First-principles data

At the DFT-LDA level, NiPSe$_3$ (No. 12) (+2.4% isotropic strain within the (001) plane) (remark: not the ground state) shows a N(E) within ~0.2 eV of E$_F$ of 0.752 states/eV per atom, a spin polarization ratio near the Fermi energy of 1.62 % and a largest local spin magnetic moment μ$_{spin}$ of 0.636 μB.

According to PET-MAD-S 1.6+D3(BJ) (machine-learned potential), AlGa$_3$P$_2$AsSb (No. 25) has a G$_{Hill}$ of 41.16 GPa, an aggregate Young's modulus Y (VRH) of 103.0 GPa, a frequency of the highest optical mode at Γ in the computed cell of 405.6 cm-1, an E$_{mix}$ (ref. Ga$_4$P$_2$AsSb and Al$_4$P$_2$AsSb, both Pmm2) of -11.08 meV/atom, a Hill-averaged Poisson ratio of 0.252 and a theoretical Vickers hardness (H$_v$, empirical model) of 6.214 GPa.

At the r2SCAN meta-GGA level, LuInGa$_2$N$_4$ (No. 156) shows an electron band mass of 0.16 mₑ.

According to HSE06 hybrid DFT, TiIrZnAl (F-43m) has a computed smallest valence-to-conduction band gap at the same k-point of 1.423 eV.